Computed values

Zr3NiSi4 (Pm), on the lattice of Ti3NiSi4 / PBE / density of states within about 0.2 eV of the Fermi energy 0.419 states/eV per atom